When RhCl(CO)2 adsorbed on Rh(211) precovered with 3.7 Si per nm² (1.07 nm² cell) is calculated with rev-vdW-DF2 (remark: a bond is so stretched that an adsorbate may be little more than its pieces; a ligand is bound by another atom than usual; an adsorbed state may be short-lived; it may split as it lands), the net Bader charge of the adsorbate is -1.16 e, the adsorbate-induced work function change is 0.27 eV and the top harmonic vibrational frequency of the adsorbed species is 2018 cm-1.
We ran rev-vdW-DF2 on MoP(PF3)3/β-Mo2N(001) (mixed Mo/N termination) (remark: some starts fell apart, so it may be short-lived) and found that its net Bader charge of the adsorbate is -1.03 e, its work function shift on adsorption at 1 adsorbate per 1.62 nm² is 0.89 eV and its top harmonic vibrational frequency of the adsorbed species is 840 cm-1.